DFT results

| formula | symmetry | system | theory | isotropic HFCC for ¹³C [MHz] | ¹³C anisotropic hyperfine parameter b (A∥ = a + 2b) [MHz] | net unpaired spin inside the atomic Voronoi polyhedron [electrons] |
|---|---|---|---|---|---|---|
| 4H-SiC | P63mc | interstitial Pt, 4H polytype, charge -1, spin 1/2, about C1 symmetry, nucleus: C with 4 Si at 1.85 to 1.89 Å, 1.85 Å from the atom with the most spin | PBEsol on HSE06 geometries | 19.9 | 3.60 | 0.043 |
| diamond (C) | - | silver at a substitutional site, charge +1, spin 1, about C3v symmetry, nucleus: C with 4 C at 1.52 to 1.55 Å, 2.27 Å from the atom with the most spin, mean of 6 alike | PBEsol on HSE06 geometries | 15.1 | 2.29 | 0.035 |